With r²SCAN, we obtain for GePo2O6 (space group P21/c) a lattice thermal conductivity in its best direction at 300 K by the Boltzmann equation in r2SCAN of 7.33 W/(m K).